Formula; Symmetry; System; Method; Remark; Result
CuAu-type Ga0.5In0.5P; -; biaxial ε∥ = +2.4%, (001) plane; PBEsol; -; "strain-induced change in total energy 8.213 meV atom⁻¹; mean in-plane normal stress in the tension-positive convention 2.421 GPa"
MoTe2; -; 2D sheet, +1.5% in-plane uniaxial strain perpendicular to the shortest lattice vector; Stillinger-Weber (force field); -; "strain-induced change in total energy 2.058 meV atom⁻¹; σ2D (uniaxial, tensile positive) 1.187 N/m"
LaThW2B8; #38; biaxial ε∥ = +1.5%, (001) plane; SevenNet-0 (machine-learned potential); -; "strain-induced change in total energy 4.063 meV atom⁻¹; mean in-plane normal stress in the tension-positive convention 3.673 GPa"
wurtzite MgTe; -; biaxial ε∥ = -4.5%, (0001) plane; PBE; -; "strain-induced change in total energy 28.03 meV atom⁻¹; mean in-plane normal stress in the tension-positive convention -2.982 GPa"
ordered Cd0.5Zn0.5Te; #156; ε_[11-20] = -0.75%, uniaxial; bond-order (force field); -; "strain-induced change in total energy 0.117 meV atom⁻¹; uniaxial stress σ (positive in tension) -0.259 GPa"
Ba2CaAs2; #36; biaxial ε∥ = +1.2%, (001) plane; PBE+D3; doubtful: it includes the strain energy of another functional's geometry; strain-induced change in total energy -1.289 meV atom⁻¹
Sr2TiRuO6; #87; biaxial ε∥ = +1%, (100) plane; MACE-MPA-0 (machine-learned potential); -; "strain-induced change in total energy 1.962 meV atom⁻¹; mean in-plane normal stress in the tension-positive convention 2.512 GPa"
Mg2SnGeO6; #146; uniaxially strained by +2% along [11-20], zero transverse strain; SevenNet-0 (machine-learned potential); -; "strain-induced change in total energy 3.754 meV atom⁻¹; uniaxial stress σ (positive in tension) 5.462 GPa"
B4N3As; #25; (100) biaxial strain, ε∥ = +1%, ε⊥ = 0; GFN1-xTB (tight binding); -; "strain-induced change in total energy 3.512 meV atom⁻¹; mean in-plane normal stress in the tension-positive convention 7.194 GPa"
Sr3GeS; #156; (0001) biaxial strain, ε∥ = +3%, ε⊥ = 0; PBEsol; -; "strain-induced change in total energy 9.767 meV atom⁻¹; mean in-plane normal stress in the tension-positive convention 1.701 GPa"
La2NiZnO6; R-3; +1.5% uniaxial strain along [0001]; LDA; -; "strain-induced change in total energy 1.732 meV atom⁻¹; uniaxial stress σ (positive in tension) 3.294 GPa"
CrPtO2; #12; biaxial ε∥ = +2%, (010) plane; PBEsol; -; "strain-induced change in total energy 12.68 meV atom⁻¹; mean in-plane normal stress in the tension-positive convention 9.370 GPa"
β-NiAl; -; biaxial ε∥ = -1%, (110) plane; PET-MAD-S 1.6 (machine-learned potential); -; "strain-induced change in total energy 2.474 meV atom⁻¹; mean in-plane normal stress in the tension-positive convention -3.432 GPa"
Ta5NbN6; #8; ε_[010] = -2%, uniaxial; PBE; -; "strain-induced change in total energy 8.715 meV atom⁻¹; uniaxial stress σ (positive in tension) -11.90 GPa"
NaBiF2Br2; #99; biaxial ε∥ = -1%, (001) plane; SevenNet-l3i5 (machine-learned potential); -; "strain-induced change in total energy 0.628 meV atom⁻¹; mean in-plane normal stress in the tension-positive convention -0.500 GPa"
HfSSe; -; sheet, +1% biaxial strain in its plane; PBEsol; -; "strain-induced change in total energy 2.041 meV atom⁻¹; mean in-plane stress (σxx + σyy)/2 (negative in compression) 0.897 N/m"
NbMoO5; #38; biaxial ε∥ = +2%, (010) plane; PET-OMat-S (machine-learned potential); -; "strain-induced change in total energy 12.51 meV atom⁻¹; mean in-plane normal stress in the tension-positive convention 6.829 GPa"
orthorhombic BaTiO3; -; biaxial ε∥ = -4.5%, (010) plane; MACE-MPA-0 (machine-learned potential); -; "strain-induced change in total energy 58.18 meV atom⁻¹; mean in-plane normal stress in the tension-positive convention -17.10 GPa"
alpha-Si3N4; -; biaxial ε∥ = +1%, (0001) plane; LDA; -; "strain-induced change in total energy 3.146 meV atom⁻¹; mean in-plane normal stress in the tension-positive convention 4.779 GPa"
ordered MoS0.5Se1.5; -; 2D sheet, +1% in-plane uniaxial strain perpendicular to the shortest lattice vector; PBE; -; "strain-induced change in total energy 1.024 meV atom⁻¹; σ2D (uniaxial, tensile positive) 1.034 N/m"
GeSiO4; Cmmm; +1% biaxial strain in the (001) plane; PBEsol; -; "strain-induced change in total energy 2.030 meV atom⁻¹; mean in-plane normal stress in the tension-positive convention 4.174 GPa"
SnPb2S3; #139; uniaxially strained by +1.5% along [001], zero transverse strain; SCAN; -; "strain-induced change in total energy 2.417 meV atom⁻¹; uniaxial stress σ (positive in tension) 1.998 GPa"
ordered In0.75Ga0.25P; #215; ε_[110] = -1.2%, uniaxial; PET-OMat-S (machine-learned potential); -; "strain-induced change in total energy 1.053 meV atom⁻¹; uniaxial stress σ (positive in tension) -1.117 GPa"
SiGe3N4O2; #1; ε_[010] = +0.8%, uniaxial; MACE-MPA-0+D3(BJ) (machine-learned potential); -; "strain-induced change in total energy 0.397 meV atom⁻¹; uniaxial stress σ (positive in tension) 1.151 GPa"